formula	symmetry	functional	bulk modulus B0 [GPa]
Ga7Nb2Ni11	P-3m1	r²SCAN	188